intermetallic ScCr2Zn (space group C2) | DFT (r2SCAN) | cell volume per atom: 17.3 Å³ per atom
Bi2ZnZrO6 (bismuth zinc zirconium oxide) (space group Pba2) | r2SCAN+rVV10 | cell volume per atom: 13.5 Å³ per atom
Cr2MnGe (chromium manganese germanide) (space group Pmmn) | DFT (r2SCAN) | cell volume per atom: 14.4 Å³ per atom
Ba5Zr2P3 (barium zirconium phosphide) (space group P3m1) | DFT (r2SCAN) | cell volume per atom: 41.1 Å³ per atom
RuInAs2 (ruthenium indium arsenide) (space group P-3m1) | r2SCAN+rVV10 | cell volume per atom: 19.5 Å³ per atom
NiAlTaO6 (space group Pbcn) | r2SCAN+U | cell volume per atom: 10.0 Å³ per atom
NiGe4 (nickel germanide) (space group Cmmm), ISPIN = 1 | DFT (r2SCAN) | cell volume per atom: 17.0 Å³ per atom
SrNbWO6 (strontium niobium tungsten oxide) (space group P21/c) | DFT (r2SCAN) | cell volume per atom: 13.2 Å³ per atom
Zr3Ir4Zn (space group Im-3m) | DFT (r2SCAN) | cell volume per atom: 16.8 Å³ per atom
Nb2VO5 (niobium vanadium oxide) (space group P21) | r2SCAN+U | cell volume per atom: 11.6 Å³ per atom
TiSn2O4 (titanium tin oxide) (space group P42/mbc), ISPIN = 1 | r2SCAN+rVV10 | cell volume per atom: 15.2 Å³ per atom
CoSnO4 (cobalt tin oxide) (space group Pnma) | r2SCAN+U+rVV10 | cell volume per atom: 10.6 Å³ per atom